DFT results

| Compound | System | Functional | Remark | Result |
|---|---|---|---|---|
| Ta-for-Co substitution at the Si-terminated CoSi2(111) ∥ 2L graphene CSL interface | one solute atom in 1.10 nm², cells matched 3:7 at the surfaces, in-plane twist 10.9°, graphene strains 0.1% and 0.1% | r2SCAN+rVV10 | the same calculation in r2SCAN missed its lab check; an idealized interface, with no sites tried inside the graphene; a lower, rearranged form isn't counted | Rice-Wang ΔW_sep per solute, solute retained on the cleaved CoSi2 surface (< 0 embrittling) -0.03 eV; change in work of separation per unit area, solute on the CoSi2 fracture surface 0.00 J m⁻² |
| Ca at the Σ7 (321)[-111] symmetric tilt grain boundary in bcc Mo | one solute per 0.93 nm² of boundary area | DFT-r2SCAN | only its sign was checked against measurements | Δ(2γ_int) per solute atom in the Rice-Wang model, solute in the as-cleaved position (negative = embrittling) -1.54 eV; work of separation with solute minus that without, per area (solute not moved to another surface site after cleavage) -0.27 J m⁻² |
| Cr at the coincidence-site-lattice interface Ru(0001)/β-Si3N4(0001) | solute coverage 1 atom per 1.58 nm², 25:3 coincidence cell, 30° rotation, Si3N4 strained 2.6% and 2.6% | RPBE | the same calculation in r2SCAN missed its lab check; an idealized interface, with no sites tried inside the Si3N4; the fracture surfaces are metastable; includes a transfer of charge that parted faces wouldn't have | Rice-Wang ΔW_sep per solute, solute retained on the cleaved Si3N4 surface (< 0 embrittling) 0.71 eV |
| As segregated at the Σ3 (111)[1-10] symmetric tilt grain boundary in fcc Cu | one solute per 0.66 nm² of boundary area | DFT-PBEsol | only its sign in r2SCAN was checked against measurements | Δ(2γ_int) per solute atom in the Rice-Wang model, solute at its most stable site on either fracture surface (negative = embrittling) -1.18 eV |